Computed values

compound & case & theory & intrinsic atomic orbital partial charge on the central aluminum atom [e] & IAO-derived partial atomic charge on the Sb being displaced [e] \\
\hline
intermediate in the aqueous cleavage of the Al-Sb bond of Al(OH)2(H2O)-SbH2 (a cluster model of AlSb) by acid hydrolysis with H3O⁺ & 3 further explicit waters, etchant at 1 mol/L, hydrolysis; at this point: with the bond broken and no new group other than water on the metal & ωB97M-V/SMD//B3LYP-D4 & 1.66 & -0.38 \\